DFT results

Crystal  Space group  Theory  Result
Na2UTiN4  P2/m  r2SCAN meta-GGA  mean Bader charge on sodium atoms 0.84 e; mean Bader charge on uranium atoms 2.47 e; mean Bader charge on titanium atoms 2.07 e; mean Bader charge on nitrogen atoms -1.56 e
Ba3GeSe4  Pmn21  r²SCAN+rVV10  mean Bader charge on barium atoms 1.44 e; mean Bader charge on germanium atoms 0.67 e; mean Bader charge on selenium atoms -1.25 e
Ge1 Se1 Te3 Zr1  No. 36  r²SCAN+rVV10  mean Bader charge on zirconium atoms 1.74 e; mean Bader charge on germanium atoms 0.23 e; mean Bader charge on tellurium atoms -0.43 e; mean Bader charge on selenium atoms -0.66 e
C15H8Co2MoO8  P-1  r²SCAN+rVV10  mean Bader charge on cobalt atoms 0.56 e; mean Bader charge on molybdenum atoms 1.38 e; mean Bader charge on hydrogen atoms 0.09 e; mean Bader charge on carbon atoms 0.43 e; mean Bader charge on oxygen atoms -1.20 e